Simulation summary

KTlI₂ (R3m) | SG4 (remark: without LO-TO splitting) | highest Γ-point phonon frequency: 106 1/cm
W₂NiAl₃ (R3̄m), uniaxial [0001] strain of -4.5%, laterally clamped | CHGNet 0.3.0 (machine-learned potential) | lowest zone-centre optic mode frequency (negative when imaginary): -28.34 1/cm
BaAg₂GeS₂Te₂ (C2) | PET-MAD-S 1.6 (machine-learned potential) | volume: 28.4 A^3/atom
ScNi₂P₂ (P3̄m1) | PET-OMAD-S (machine-learned potential) | volume: 14.1 A^3/atom
Mg₂LuAs₂ (P3̄m1), using the Mg₂LaAs₂ cell parameters | LDA | DOS within ~0.2 eV of EF: 0.413 states/eV per atom
Li₂PdGa (F4̄3m) | GGA-PBEsol | incompressibility: 77 GPa
Ni5Ge (P2/m) | r²SCAN | volume: 10.9 A^3/atom
ordered BaFeRhSb₀.₅As₁.₅ (C2) | PBEsol+DMFT | largest long-lived d-shell local moment in the paramagnetic state: 0.592 μ_B | highest instantaneous on-site magnetic moment of the d electrons: 1.920 μ_B | effective mass enhancement: 1.422